Calculated properties

BeZnSi2P4 (I-4, no. 82), Bi atom occupying a Zn lattice site, 1/5 substitution / r²SCAN+rVV10 (remark: doubtful: it includes the strain energy of another functional's geometry) / substitution energy: 3.98 eV
BaSrGe3 (C2/c, no. 15), Al atom occupying a Ge lattice site (site 2 of 3), 1/18 substitution / hybrid DFT (HSE06) / substitution energy: -0.33 eV
MgCdHg6S8 (P-42m), Br substituting for S (next to 1 Cd and 3 Hg), 1 in 16 / r²SCAN+rVV10+SOC (remark: doubtful: it includes the strain energy of another functional's geometry) / substitution energy: 0.13 eV
MoAl4 (Cm, no. 8), Pt atom occupying an Al lattice site (site 4 of 7), 1/24 substitution / DFT (PBEsol) / substitution energy: -0.91 eV